Measurements on InN (P63mc) find a Debye temperature of 660 K (298 K). SevenNet-0 (machine-learned potential) predicts that rock-salt indium(III) nitride (Fm-3m) has a polycrystalline longitudinal elastic wave velocity vl of 5.585 km s⁻¹, a transverse elastic wave velocity in the polycrystal of 2.885 km s⁻¹ and an elastic-constant Debye temperature TD of 408.2 K.
DFT-LDA gives InGaAl2S6 (R3) a polycrystalline longitudinal elastic wave velocity vl of 6.305 km s⁻¹, a transverse elastic wave velocity in the polycrystal of 3.359 km s⁻¹ and an elastic-constant Debye temperature TD of 426.1 K.
DFT (PBEsol) gives GaAl4P2As3 (Imm2) a polycrystalline longitudinal elastic wave velocity vl of 6.172 km s⁻¹, a transverse elastic wave velocity in the polycrystal of 3.481 km s⁻¹ and an elastic-constant Debye temperature TD of 412.4 K.
DFT (PBEsol) gives In3Al2GaSb6 (P31m) a polycrystalline longitudinal elastic wave velocity vl of 3.865 km s⁻¹, a transverse elastic wave velocity in the polycrystal of 2.129 km s⁻¹ and an elastic-constant Debye temperature TD of 223.1 K.
PET-OMat-S (machine-learned potential) gives rock-salt scandium phosphide (Fm-3m) a polycrystalline longitudinal elastic wave velocity vl of 7.109 km s⁻¹, a transverse elastic wave velocity in the polycrystal of 4.197 km s⁻¹ and an elastic-constant Debye temperature TD of 520.4 K.
PET-OMat-S (machine-learned potential) predicts that Al3GaPSb3 (Pm) has a polycrystalline longitudinal elastic wave velocity vl of 4.728 km s⁻¹, a transverse elastic wave velocity in the polycrystal of 2.682 km s⁻¹ and an elastic-constant Debye temperature TD of 293.0 K.
DFT (PBEsol) predicts that Y4SeS7 (P1) has a polycrystalline longitudinal elastic wave velocity vl of 5.295 km s⁻¹, a transverse elastic wave velocity in the polycrystal of 2.656 km s⁻¹ and an elastic-constant Debye temperature TD of 313.9 K.
DFT (PBEsol) predicts that MgInBi (F-43m) has a polycrystalline longitudinal elastic wave velocity vl of 2.933 km s⁻¹, a transverse elastic wave velocity in the polycrystal of 1.420 km s⁻¹ and an elastic-constant Debye temperature TD of 155.3 K.
r2SCAN meta-GGA predicts that Sn5GeN8 (R-3m) has a polycrystalline longitudinal elastic wave velocity vl of 6.837 km s⁻¹, a transverse elastic wave velocity in the polycrystal of 3.906 km s⁻¹ and an elastic-constant Debye temperature TD of 554.0 K.
MACE-MPA-0+D3(BJ) (machine-learned potential) predicts that Ga6Al4As5P3Sb2 (C2) has a polycrystalline longitudinal elastic wave velocity vl of 5.281 km s⁻¹, a transverse elastic wave velocity in the polycrystal of 2.804 km s⁻¹ and an elastic-constant Debye temperature TD of 327.8 K.
HSE06 hybrid DFT gives Cu3AgO4 (Fmmm) a polycrystalline longitudinal elastic wave velocity vl of 5.033 km s⁻¹, a transverse elastic wave velocity in the polycrystal of 1.668 km s⁻¹ and an elastic-constant Debye temperature TD of 247.5 K.
DFT (PBEsol) gives Y4Ag4Se3STe4 (Pm) a polycrystalline longitudinal elastic wave velocity vl of 3.597 km s⁻¹, a transverse elastic wave velocity in the polycrystal of 1.565 km s⁻¹ and an elastic-constant Debye temperature TD of 178.3 K.
DFT (PBEsol) gives Cr3Fe (R-3m) a polycrystalline longitudinal elastic wave velocity vl of 7.322 km s⁻¹, a transverse elastic wave velocity in the polycrystal of 3.924 km s⁻¹ and an elastic-constant Debye temperature TD of 586.8 K.
DFT (PBEsol) gives Co5Pt6Cu (Cmmm) a polycrystalline longitudinal elastic wave velocity vl of 4.920 km s⁻¹, a transverse elastic wave velocity in the polycrystal of 2.635 km s⁻¹ and an elastic-constant Debye temperature TD of 372.4 K.
DFT (PBEsol) predicts that TiNbAl3Pt3 (Pmm2) has a polycrystalline longitudinal elastic wave velocity vl of 5.083 km s⁻¹, a transverse elastic wave velocity in the polycrystal of 2.708 km s⁻¹ and an elastic-constant Debye temperature TD of 363.0 K.
r2SCAN meta-GGA predicts that Al2InB3P3Sb3 (P31m) has a polycrystalline longitudinal elastic wave velocity vl of 6.082 km s⁻¹, a transverse elastic wave velocity in the polycrystal of 3.636 km s⁻¹ and an elastic-constant Debye temperature TD of 439.5 K.
PET-MAD-S 1.6 (machine-learned potential) gives InAlGa3P3As2 (Cm) a polycrystalline longitudinal elastic wave velocity vl of 5.326 km s⁻¹, a transverse elastic wave velocity in the polycrystal of 3.054 km s⁻¹ and an elastic-constant Debye temperature TD of 358.8 K.
DFT (PBEsol) predicts that Co8Li3ZnGe4 (I4/mmm) has a polycrystalline longitudinal elastic wave velocity vl of 5.642 km s⁻¹, a transverse elastic wave velocity in the polycrystal of 3.283 km s⁻¹ and an elastic-constant Debye temperature TD of 486.3 K.
DFT (PBEsol) predicts that MgCdZn4S6 (Cm) has a polycrystalline longitudinal elastic wave velocity vl of 5.205 km s⁻¹, a transverse elastic wave velocity in the polycrystal of 2.597 km s⁻¹ and an elastic-constant Debye temperature TD of 316.4 K.
DFT (PBEsol) gives PdRhRu12 (P2/m) a polycrystalline longitudinal elastic wave velocity vl of 6.819 km s⁻¹, a transverse elastic wave velocity in the polycrystal of 3.923 km s⁻¹ and an elastic-constant Debye temperature TD of 545.2 K.
DFT (PBEsol) predicts that Hf3UN4 (Pm-3m) has a polycrystalline longitudinal elastic wave velocity vl of 5.912 km s⁻¹, a transverse elastic wave velocity in the polycrystal of 3.424 km s⁻¹ and an elastic-constant Debye temperature TD of 493.9 K.
SevenNet-l3i5 (machine-learned potential) gives Y2RuCo (Fm-3m) a polycrystalline longitudinal elastic wave velocity vl of 3.956 km s⁻¹, a transverse elastic wave velocity in the polycrystal of 1.649 km s⁻¹ and an elastic-constant Debye temperature TD of 206.4 K.
r2SCAN meta-GGA predicts that GaBP2 (Cmmm) has a polycrystalline longitudinal elastic wave velocity vl of 7.566 km s⁻¹, a transverse elastic wave velocity in the polycrystal of 4.488 km s⁻¹ and an elastic-constant Debye temperature TD of 580.7 K.
r2SCAN meta-GGA gives Si3GeC2 (Cmc2_1) a polycrystalline longitudinal elastic wave velocity vl of 9.361 km s⁻¹, a transverse elastic wave velocity in the polycrystal of 5.849 km s⁻¹ and an elastic-constant Debye temperature TD of 811.8 K.
PET-MAD-S 1.6 (machine-learned potential) predicts that Pd6Zn2B (Fm-3m) has a polycrystalline longitudinal elastic wave velocity vl of 4.704 km s⁻¹, a transverse elastic wave velocity in the polycrystal of 2.378 km s⁻¹ and an elastic-constant Debye temperature TD of 328.8 K.
WC predicts that Mg3HgTe2Se2 (Cmm2) has a polycrystalline longitudinal elastic wave velocity vl of 3.540 km s⁻¹, a transverse elastic wave velocity in the polycrystal of 1.585 km s⁻¹ and an elastic-constant Debye temperature TD of 170.4 K.
r2SCAN meta-GGA predicts that SnNi2SeS2 (C2/m) has a polycrystalline longitudinal elastic wave velocity vl of 3.895 km s⁻¹, a transverse elastic wave velocity in the polycrystal of 2.125 km s⁻¹ and an elastic-constant Debye temperature TD of 269.9 K.
DFT (PBEsol) predicts that CuRu2PtZn (C2/c) has a polycrystalline longitudinal elastic wave velocity vl of 5.123 km s⁻¹, a transverse elastic wave velocity in the polycrystal of 2.486 km s⁻¹ and an elastic-constant Debye temperature TD of 350.4 K.
MACE-MPA-0 (machine-learned potential) predicts that Na3SeH (Pm-3m) has a polycrystalline longitudinal elastic wave velocity vl of 4.235 km s⁻¹, a transverse elastic wave velocity in the polycrystal of 2.776 km s⁻¹ and an elastic-constant Debye temperature TD of 340.8 K.
MACE-MPA-0 (machine-learned potential) predicts that Ta3Pt (Pm-3n) has a polycrystalline longitudinal elastic wave velocity vl of 4.982 km s⁻¹, a transverse elastic wave velocity in the polycrystal of 2.421 km s⁻¹ and an elastic-constant Debye temperature TD of 314.5 K.
DFT (PBEsol) gives Fe3Ni2 (Pmna) a polycrystalline longitudinal elastic wave velocity vl of 5.869 km s⁻¹, a transverse elastic wave velocity in the polycrystal of 2.992 km s⁻¹ and an elastic-constant Debye temperature TD of 449.0 K.
DFT (PBEsol) gives Mn2Rh3Ge (Cmmm) a polycrystalline longitudinal elastic wave velocity vl of 5.723 km s⁻¹, a transverse elastic wave velocity in the polycrystal of 2.976 km s⁻¹ and an elastic-constant Debye temperature TD of 416.1 K.